Simulation summary

Compound & Space group & Method & Volume per atom [Å3/atom] \\
\hline
TiIrGeSi & P4mm & DFT-HSE06 & 14.3 \\
HfTa2Mo3C6 & P4/mmm & DFT-PBEsol & 10.7 \\
Ag2CrO2 & P-3m1 & r2SCAN+rVV10 & 12.8 \\
Hf2PtH2 & I4/mmm & DFT-PBEsol & 12.3 \\